crystal, case, functional, remark, result
the gas-phase silylation SiH(N(CH3)2)3 + Si2H6 → CH3N(CH3)SiH(SiH3)N(CH3)CH3 + SiH3N(CH3)2, -, PW6B95-D3(BJ)//ωB97X-D3(BJ), not checked against measurements, "activation enthalpy at 298 K (from separated reactants, singlet path) 148.7 kJ/mol"
protonolysis reaction Ta(CH3O)Cl4(g) + CH3OH(g) → Ta(CH3O)2Cl3(g) + HCl(g), -, CCSD(T)//ωB97X-D3(BJ), "the same calculation in ωB97M-V missed its lab check on activation energies; its basis overbinds saddles with such heavy atoms, so the barrier is probably too low", "activation enthalpy at 298 K (from separated reactants, singlet path) -17.9 kJ/mol"
gas-phase oxidative addition Ru(tmm)(CO)2 + H2S → RuH(tmm)(SH)(CO)2, tmm: trimethylenemethane, ωB97M-V//ωB97X-D3(BJ), this method missed its lab check on activation energies, "activation enthalpy at 298 K (from separated reactants, triplet path) 126.7 kJ/mol"
gas-phase ligand exchange SiH(N(CH3)2)3 + AlCl3 → SiCl(N(CH3)2)3 + AlHCl2, -, PW6B95-D3(BJ)//ωB97X-D3(BJ), not checked against measurements; the saddle lies below the separated products, "activation enthalpy at 298 K (from separated reactants, singlet path) 7.0 kJ/mol"
gas-phase ligand exchange Mo((CH3)3CN)2(N(CH3)2)2 + SiH2Cl2 → MoH((CH3)3CN)2(N(CH3)2) + SiHCl2N(CH3)2, -, PBE0-D3(BJ)//ωB97X-D3(BJ), not checked against measurements, "activation enthalpy at 298 K (from separated reactants, singlet path) -15.7 kJ/mol"
insertion YCl3(g) + SiF2(g) → Y(SiClF2)Cl2(g), -, r2SCAN-D4//ωB97X-D3(BJ), the same calculation in ωB97M-V missed its lab check on activation energies, "activation enthalpy at 298 K (from separated reactants, singlet path) -39.4 kJ/mol"
ligand redistribution W(CH3)6(g) + BH3(g) → WH(CH3)5(g) + BH2CH3(g), -, PBE0-D3(BJ)//ωB97X-D3(BJ) (ωB97X-V for some structures), not checked against measurements, "activation enthalpy at 298 K (from separated reactants, singlet path) -10.3 kJ/mol"
the gas-phase protolysis RuHF4 + H2 → RuH2F3 + HF, -, PBE0-D3(BJ)//ωB97X-D3(BJ), the same calculation in ωB97M-V missed its lab check on activation energies; spin-contaminated, "activation enthalpy at 298 K (from separated reactants, doublet path) 178.7 kJ/mol"
gas-phase silyl group transfer between RuCl4 and SiH2Cl2 producing Ru(SiHCl2)Cl3 and HCl, -, r2SCAN-D4//ωB97X-D3(BJ), "not checked against measurements; a ground state's spin is unsure; part of the path wasn't followed, so the barrier may be higher", "activation enthalpy at 298 K (from separated reactants, singlet path) 63.0 kJ/mol"
the gas-phase protolysis Ti(CH3CH(CH3)O)4 + CH3OH → Ti(CH3CH(CH3)O)3(CH3O) + CH3CH(CH3)OH, -, PW6B95-D3(BJ)//ωB97X-D3(BJ), the same calculation in ωB97M-V missed its lab check on activation energies, "activation enthalpy at 298 K (from separated reactants, singlet path) 9.3 kJ/mol"
the gas-phase protolysis Ti(CH3)Cl3 + HN(CH3)2 → Ti(N(CH3)2)Cl3 + CH4, -, PW6B95-D3(BJ)//ωB97X-D3(BJ), the same calculation in ωB97M-V missed its lab check on activation energies, "activation enthalpy at 298 K (from separated reactants, singlet path) 52.3 kJ/mol"
gas-phase reaction HfI4 + Si(OH)(CH3)(OSiH3)2 → Hf(OSi(CH3)(OSiH3)2)I3 + HI, second reactant: a molecular model of a silanol beside a methyl; surface modeled: a low-k organosilicate, PW6B95-D3(BJ)//ωB97X-D3(BJ), "not checked against measurements; another of the model's groups binds in the highest saddle, which may lie too low", "activation enthalpy at 298 K (from separated reactants, singlet path) -31.5 kJ/mol"
the gas-phase silylation MoO2(acac)2 + SiH2Cl2 → MoO2(SiHCl2)(acac) + Hacac, "Hacac: acetylacetone (enol), acac: acetylacetonate", PBE0-D3(BJ)//ωB97X-D3(BJ), not checked against measurements, "activation enthalpy at 298 K (from separated reactants, singlet path) 171.6 kJ/mol"
protonolysis reaction Ga(C2H5)2(CH3O)(g) + CH3OH(g) → Ga(C2H5)(CH3O)2(g) + C2H6(g), -, r2SCAN-D4//ωB97X-D3(BJ), the same calculation in ωB97M-V missed its lab check on activation energies, "activation enthalpy at 298 K (from separated reactants, singlet path) 28.2 kJ/mol"
the gas-phase protolysis Nb(OH)Cl4 + H2O → Nb(OH)2Cl3 + HCl, -, PBE0-D3(BJ)//ωB97X-D3(BJ), the same calculation in ωB97M-V missed its lab check on activation energies, "activation enthalpy at 298 K (from separated reactants, singlet path) 2.5 kJ/mol"
ligand redistribution GeH2(CH2CH3)2(g) + Zn(C2H5)2(g) → GeH(CH2CH3)3(g) + ZnH(C2H5)(g), -, PW6B95-D3(BJ)//ωB97X-D3(BJ), not checked against measurements, "activation enthalpy at 298 K (from separated reactants, singlet path) 123.5 kJ/mol"
ligand redistribution SiF2(CH3)2(g) + Al(CH3)3(g) → SiF(CH3)3(g) + Al(CH3)2F(g), -, PBE0-D3(BJ)//ωB97X-D3(BJ), not checked against measurements, "activation enthalpy at 298 K (from separated reactants, singlet path) 53.2 kJ/mol"
protonolysis reaction GeCl2(NH2)2(g) + NH3(g) → GeCl(NH2)3(g) + HCl(g), -, ωB97M-V//ωB97X-D3(BJ), this method missed its lab check on activation energies; the saddle lies below the separated products, "activation enthalpy at 298 K (from separated reactants, singlet path) 20.4 kJ/mol"
bimolecular gas-phase abstraction step CF3 + SiH3N(CH3)2 → CHF3 + SiH3N(CH2)(CH3), -, PBE0-D3(BJ)//ωB97X-D3(BJ), the same calculation in ωB97M-V missed its lab check on activation energies, "activation enthalpy at 298 K (from separated reactants, doublet path) 2.8 kJ/mol"
gas-phase abstraction Rh(MeCp)(chd) + CH3 → Rh(cyclo[C(CH2)CHCHCHCH])(chd) + CH4, "chd: 1,3-cyclohexadiene", ωB97M-V//ωB97X-D3(BJ), this method missed its lab check on activation energies, "activation enthalpy at 298 K (from separated reactants, doublet path) 44.4 kJ/mol"
gas-phase abstraction MoH2(EtCp)2 + NH2 → MoH(EtCp)2 + NH3, -, ωB97M-V//ωB97X-D3(BJ), this method missed its lab check on activation energies, "activation enthalpy at 298 K (from separated reactants, doublet path) -10.8 kJ/mol"
gas-phase protolysis Sn(N(CH3)2)4 + CH3OH → Sn(N(CH3)2)3(CH3O) + HN(CH3)2, -, r2SCAN-D4//ωB97X-D3(BJ), the same calculation in ωB97M-V missed its lab check on activation energies, "activation enthalpy at 298 K (from separated reactants, singlet path) -23.1 kJ/mol"
B(CH3)3 + SiH3N(CH3)2 → B(CH3)2(N(CH3)2) + SiH3CH3 ligand-transfer reaction in the gas phase, -, PW6B95-D3(BJ)//ωB97X-D3(BJ), not checked against measurements, "activation enthalpy at 298 K (from separated reactants, singlet path) 80.5 kJ/mol"
protonolysis reaction HfCl4(g) + HBr(g) → HfBrCl3(g) + HCl(g), -, PW6B95-D3(BJ)//ωB97X-D3(BJ), the same calculation in ωB97M-V missed its lab check on activation energies, "activation enthalpy at 298 K (from separated reactants, singlet path) 20.9 kJ/mol"